DFT results

CuHf2Sn in #123 | LAK | N(E) within ~0.2 eV of E_F: 0.735 states/eV per atom | mean carrier speed at the Fermi energy: 3.997 10⁵ m/s
CNNbTa in #160 | optB88-vdW | N(E) within ~0.2 eV of E_F: 0.288 states/eV per atom | mean carrier speed at the Fermi energy: 7.661 10⁵ m/s
Ge2Sn2Sr in #164 | HSE12 | N(E) within ~0.2 eV of E_F: 0.207 states/eV per atom
BaCd3Zn in #107 | r2SCAN+SOC | N(E) within ~0.2 eV of E_F: 0.651 states/eV per atom
L12 GeNi3, +1.6% uniaxial strain along [111] | WC | N(E) within ~0.2 eV of E_F: 0.599 states/eV per atom | mean carrier speed at the Fermi energy: 1.439 10⁵ m/s
Mn3Si in #223 | r2SCAN (remark: doubtful: the run may have ended in a false, metastable or unconverged electronic or spin state) | N(E) within ~0.2 eV of E_F: 0.724 states/eV per atom | DOS spin polarization near E_F: 46.40 % | G_H: 68.28 GPa | Hill Young's modulus E_H: 189.9 GPa | C11: 379.8 GPa | C12: 245.0 GPa
Ge4HfMo in #12 | r2SCAN+SOC | N(E) within ~0.2 eV of E_F: 0.289 states/eV per atom
Sn2S2SeTe in P3m1 | MS0 | N(E) within ~0.2 eV of E_F: 0.193 states/eV per atom
MoPt4 in #87, -0.5% biaxial strain in the (001) plane | PBEsol | N(E) within ~0.2 eV of E_F: 0.902 states/eV per atom | total energy per atom referenced to zero strain: 0.962 meV atom⁻¹ | mean in-plane stress σ_∥ (positive = tensile): -2.070 GPa
HfScZnGa in I-4m2, on the lattice of HfTiZnGa | HSE06 | N(E) within ~0.2 eV of E_F: 0.474 states/eV per atom | mean carrier speed at the Fermi energy: 4.409 10⁵ m/s
Cd2Mg3Sr in #191 | rev-vdW-DF2 | N(E) within ~0.2 eV of E_F: 0.540 states/eV per atom
Nb3Ru4Mo in P4/mmm | LDA | N(E) within ~0.2 eV of E_F: 1.339 states/eV per atom